Simulation summary

When cubic ScTiMn4 [F-43m, No. 216] (spin-parallel state) is calculated with DFT-PBEsol, the density of states within about 0.2 eV of the Fermi level is 1.253 states/eV per atom, the spin polarisation near the Fermi level is 33.65 % and the largest spin moment on one atom is 0.448 μB.
When trigonal HgMn3Se3Te [P3m1, No. 156] is calculated with TASK (remark: not the ground state), the mean electron mass is 0.12 m_e.
We ran DFT-PBEsol on Fe2Ru2Pt4Ni5 [Cm] and found that its density of states within about 0.4 eV of the Fermi level is 1.252 states/eV per atom, its spin polarisation near the Fermi level is -8.08 % and its largest spin moment on one atom is 2.801 μB.
We ran DFT-HSE06 on monoclinic cobalt digermanide [C2/m, No. 12] (biaxially strained by +2% in the (001) plane) and found that its computed band gap is 0.00 eV. Experiment gives unstrained CoGe2 (phase not stated) a band gap of 0 eV (metallic, no gap).
We ran DFT-PBEsol on Pb2BeCd3Se6 [P3m1] and found that its volume is 29.1 Å³/atom.
We ran DFT (LDA) on rhombohedral V3Al2C2N3 [R3m, No. 160] (constrained to the V3Cr2C2N3 lattice) and found that its density of states within about 0.2 eV of the Fermi level is 0.405 states/eV per atom.
When ScTaNi4Ga2 [P-6m2] is calculated with MACE-MPA-0 (machine-learned potential), the bulk modulus is 152 GPa.
We ran DFT-PBEsol on alpha-TiPt (+1.5% [010] uniaxial strain) and found that its reflectance at 589 nm is 49.18 %, its refractive index at 589 nm is 3.372, its extinction coefficient at 589 nm is 2.725, its refractive index at 193 nm is 1.508 and its extinction coefficient at 193 nm is 2.511.